Simulation summary

compound & symmetry & case & theory & m_Y, lowest-energy state [μ_B] & defect relaxation volume in the ground state [Å3] & shortest Y–C interatomic distance in the most stable configuration [angstrom] & shortest Y–Al interatomic distance in the most stable configuration [angstrom] & shortest Y–Ta interatomic distance in the most stable configuration [angstrom] \\
\hline
AlCTa$_2$ & P6$_3$/mmc & vacancy-assisted yttrium migration, starting from Y_Al + V_Al, lowest-energy pair with Y moved to the Ta site & DFT (r2SCAN) & 0 & 11.2 & 2.39 & 2.85 & 2.96 \\